{"compound": "BaLiB3S6", "space_group": "Cc", "method": "r²SCAN", "remark": "signs depend on the cell's orientation", "ionic part of the EO coefficient r62 [pm/V]": -0.62, "ionic part of the EO coefficient r21 [pm/V]": -0.50, "ionic part of the EO coefficient r11 [pm/V]": 0.15, "ionic part of the EO coefficient r42 [pm/V]": 0.10, "ionic part of the EO coefficient r33 [pm/V]": -0.17, "ionic part of the EO coefficient r23 [pm/V]": 0.29}